{"formula": "O vacancy with added N near the amorphous HfO2/amorphous InGaZn4O7 interface", "case": "distance from interface 1 into the amorphous HfO2: 0.2 Å", "xc": "HISS", "remark": "one site in one model; one charge is only metastable; includes a wider rearrangement of the stack; the same calculation in HSE06 missed its lab check", "transition level above valence band of amorphous InGaZn4O7 (+1/0) [eV]": 3.79}
{"formula": "boron interstitial close to the amorphous Al2O3/amorphous InGaZn4O7 interface", "case": "1.2 Å from interface 1 in a-InGaZn4O7, bonded to 3 O for q = +3 and to 3 O for q = +1", "xc": "r2SCAN", "remark": "one site in one model; one charge is only metastable; the glass itself may hold the carrier; includes a wider rearrangement of the stack; not converged with the cell's size; its depth differs with its charge; the same calculation in HSE06 missed its lab check", "transition level above valence band of amorphous InGaZn4O7 (+3/+1) [eV]": 2.28}